At the rev-vdW-DF2 level, CH3 adsorbed on Ru(0001) precovered with 2,3-dimethylbutadiene at 1.3 molecules per nm² (1.59 nm² cell, dmbd: 2,3-dimethylbutadiene) shows an adsorbate net charge from Bader charge analysis of -0.32 e, a work function change upon adsorption, ΔΦ of -0.15 eV and a highest adsorbate normal-mode frequency (harmonic approximation) of 2711 1/cm.
According to rev-vdW-DF2, CH3 adsorbed on the Ir(211) surface precovered with 12.8 × 10^14 F atoms/cm² (simulation cell of 1.09 nm² in the surface plane) (remark: the layer rearranges into a higher form than its reference, and a lower one may exist) has an adsorbate net charge from Bader charge analysis of 0.09 e, a work function change upon adsorption, ΔΦ of -0.45 eV and a highest adsorbate normal-mode frequency (harmonic approximation) of 3069 1/cm.